Computed values

amorphous InGaZnO4 with a low mass density of 5.53 g cm⁻³, O atom (bonded to 1 Ga and 3 Zn; to 1 In, 1 Ga and 2 Zn without the defect; 2.19 Å from the defect) at an O vacancy holding one H (charge -1; as H on metal; the missing O was bonded to 1 In, 2 Ga and 1 Zn; nearest metals Ga at 1.8 Å, In at 2.5 Å, Ga at 2.5 Å, Zn at 2.7 Å and Zn at 2.9 Å)
functional: r2SCAN meta-GGA
remark: such values missed their lab check; a learned potential made the glass; it may ionize in a larger cell; metals trap two of the electrons, and in HSE06 such forms are almost never as stable as charge +1; includes a lasting rearrangement of the glass
¹⁷O NMR quadrupolar coupling parameter C_Q: 3.45 MHz
asymmetry parameter η of the electric field gradient tensor: 0.64